Computed values

## Ba1 Cu1 O6 Si2 (I4/mmm)
r2SCAN results
formation energy from the elements: -2.7 eV/atom

## Be1 Cd2 Mg1 Te4 (I-4), hydrogen at an interstitial site
PBEsol results
remark: may include the filling of a band
binding energy for single-H insertion: -1.53 eV